{"compound": "Nb4TeS7", "space_group": "P3m1", "system": "+2.25% shear strain between [11-20] and [0001]", "method": "GFN1-xTB (tight binding)", "remark": "doubtful: it relaxed to a cell whose proportions differ from the given one's by over 8%", "density of states within about 0.4 eV of the Fermi energy [states/eV per atom]": 0.889, "strain energy [meV/atom]": -22.99, "tangential stress [GPa]": 0.771}
{"compound": "Ti4CoCu8Al3", "space_group": "P4/mmm", "method": "PBEsol+SOC", "density of states within about 0.4 eV of the Fermi energy [states/eV per atom]": 0.788, "highest spin moment of any atom [μ_B]": 1.310, "maximum absolute local orbital moment [μ_B]": 0.106}
{"compound": "pentaniobium trisilicide", "space_group": "I4/mcm", "system": "-1.5% uniaxial strain along [100]", "method": "PBEsol", "density of states within about 0.4 eV of the Fermi energy [states/eV per atom]": 0.425, "strain energy [meV/atom]": 3.934, "stress along the uniaxial loading direction (positive for tension) [GPa]": -5.377}
{"compound": "Lu4Ge3", "space_group": "I-43d", "system": "at 1.5 GPa", "method": "AM05", "remark": "doubtful: the average over energy may be far from the value at the Fermi level itself, and can even change the other way", "density of states within about 0.4 eV of the Fermi energy [states/eV per atom]": 0.369}
{"compound": "La2NiPtGa4Al8", "space_group": "I4/mmm", "method": "r2SCAN+rVV10", "density of states within about 0.4 eV of the Fermi energy [states/eV per atom]": 0.202}
{"compound": "Ga6Hf10N", "space_group": "P-31m", "system": "+2.25% shear strain between [11-20] and [1-100]", "method": "v2-sregTM", "density of states within about 0.4 eV of the Fermi energy [states/eV per atom]": 0.646}
{"compound": "NbPt4SSe9", "space_group": "P3m1", "method": "HSE06", "density of states within about 0.4 eV of the Fermi energy [states/eV per atom]": 0.138}
{"compound": "CrCs2ClBr5", "space_group": "I4mm", "system": "spins ferromagnetic", "method": "PBEsol", "density of states within about 0.4 eV of the Fermi energy [states/eV per atom]": 0.908, "electron spin polarization in an energy window around E_F [%]": 49.04, "highest spin moment of any atom [μ_B]": 2.193}
{"compound": "Nb9Ta2", "space_group": "C2/m", "system": "+1.5% uniaxial strain along [001]", "method": "r2SCAN", "density of states within about 0.4 eV of the Fermi energy [states/eV per atom]": 1.378, "strain energy [meV/atom]": 1.428, "stress along the uniaxial loading direction (positive for tension) [GPa]": 1.535}
{"compound": "FeMn3Ti4", "space_group": "I4/mmm", "system": "I4/mmm order with 50% unlike pairs", "method": "optB88-vdW", "density of states within about 0.4 eV of the Fermi energy [states/eV per atom]": 1.089}
{"compound": "Pd4Co2Fe2As3P", "space_group": "Fmm2", "system": "+3.6% shear strain between [010] and [001]", "method": "optB86b-vdW", "density of states within about 0.4 eV of the Fermi energy [states/eV per atom]": 0.818}
{"compound": "Co5NiSe8", "space_group": "F-43m", "method": "mBEEF", "density of states within about 0.4 eV of the Fermi energy [states/eV per atom]": 0.600}
{"compound": "Pt7Ni3", "space_group": "C2/m", "system": "no spin", "method": "r2SCAN", "density of states within about 0.4 eV of the Fermi energy [states/eV per atom]": 1.668, "relative energy E_rel (FM-initialized state taken as zero) [meV per Ni atom]": 158.4}
{"compound": "Sn2FeBa3O9", "space_group": "P-3m1", "system": "+0.8% uniaxial strain along [11-20]", "method": "PBEsol", "density of states within about 0.4 eV of the Fermi energy [states/eV per atom]": 0.167, "electron spin polarization in an energy window around E_F [%]": 11.77, "highest spin moment of any atom [μ_B]": 3.165, "strain energy [meV/atom]": 0.482, "stress along the uniaxial loading direction (positive for tension) [GPa]": 1.626}
{"compound": "Ga2MgAg2Y2", "space_group": "P-1", "system": "C2/m order", "method": "HSE03+SOC", "density of states within about 0.4 eV of the Fermi energy [states/eV per atom]": 0.478}
{"compound": "Ta3FeCo7Sn", "space_group": "R3m", "system": "at 6 GPa", "method": "SCAN+rVV10", "density of states within about 0.4 eV of the Fermi energy [states/eV per atom]": 1.008, "electron spin polarization in an energy window around E_F [%]": -17.55, "highest spin moment of any atom [μ_B]": 2.030}
{"compound": "Ti2FePd9", "space_group": "P4/mmm", "system": "+4.5% shear strain between [001] and [100]", "method": "HSE06", "density of states within about 0.4 eV of the Fermi energy [states/eV per atom]": 0.301, "electron spin polarization in an energy window around E_F [%]": -5.89, "highest spin moment of any atom [μ_B]": 3.751, "strain energy [meV/atom]": 6.101, "tangential stress [GPa]": 4.691}
{"compound": "Co2Au2TeO6", "space_group": "C2/m", "method": "optB86b-vdW+SOC", "density of states within about 0.4 eV of the Fermi energy [states/eV per atom]": 0.552, "highest spin moment of any atom [μ_B]": 2.522, "maximum absolute local orbital moment [μ_B]": 0.217}
{"compound": "InPdNiSrSi", "space_group": "Pma2", "method": "HSE06", "density of states within about 0.4 eV of the Fermi energy [states/eV per atom]": 0.436}
{"compound": "Ru6TiSi5", "space_group": "Cmmm", "system": "+1% uniaxial strain along [010]", "method": "HSE06", "density of states within about 0.4 eV of the Fermi energy [states/eV per atom]": 0.089, "strain energy [meV/atom]": 1.134, "stress along the uniaxial loading direction (positive for tension) [GPa]": 2.887}
{"compound": "Bi2Ca2S7", "space_group": "Imma", "system": "on the lattice of Sr2Bi2S7", "method": "PBEsol", "remark": "doubtful", "density of states within about 0.4 eV of the Fermi energy [states/eV per atom]": 0.246}
{"compound": "PtHf3S4Te4", "space_group": "P2/m", "method": "v2-sregTM", "density of states within about 0.4 eV of the Fermi energy [states/eV per atom]": 0.277}
{"compound": "CSi3", "space_group": "P3m1", "method": "HSE06", "density of states within about 0.4 eV of the Fermi energy [states/eV per atom]": 0.105}
{"compound": "niobium diselenide", "space_group": "P6_3/mmc", "system": "-3% biaxial strain in the (0001) plane", "method": "LAK", "density of states within about 0.4 eV of the Fermi energy [states/eV per atom]": 0.559}
{"compound": "BiPd6Ca", "space_group": "Cmmm", "system": "P4/mmm order", "method": "vdW-DF3-opt2", "density of states within about 0.4 eV of the Fermi energy [states/eV per atom]": 0.565}
{"compound": "AuSbAs", "space_group": "P2_13", "method": "WC", "density of states within about 0.4 eV of the Fermi energy [states/eV per atom]": 0.403}
{"compound": "Bi2AgPd9", "space_group": "P4/mmm", "system": "at 6 GPa", "method": "HSE06", "density of states within about 0.4 eV of the Fermi energy [states/eV per atom]": 0.371}
{"compound": "PtMoB2", "space_group": "Pnma", "system": "on the lattice of MoNiB2", "method": "r2SCAN", "density of states within about 0.4 eV of the Fermi energy [states/eV per atom]": 0.221}
{"compound": "Al3B3N4As2", "space_group": "P3m1", "system": "-1.5% biaxial strain in the (0001) plane, other dimensions held", "method": "r2SCAN+rVV10", "density of states within about 0.4 eV of the Fermi energy [states/eV per atom]": 0.093, "strain energy [meV/atom]": 6.437, "half-trace of the in-plane stress tensor (compression negative) [GPa]": -5.903}
{"compound": "Al6Ni5", "space_group": "Immm", "method": "r2SCAN", "density of states within about 0.4 eV of the Fermi energy [states/eV per atom]": 0.389}
{"compound": "Cu4Zr6ScY", "space_group": "I4mm", "method": "SG4", "density of states within about 0.4 eV of the Fermi energy [states/eV per atom]": 0.934}
{"compound": "ZrTeSe", "space_group": "P1", "system": "P1 order with 58% unlike pairs", "method": "BLYP", "density of states within about 0.4 eV of the Fermi energy [states/eV per atom]": 0.269}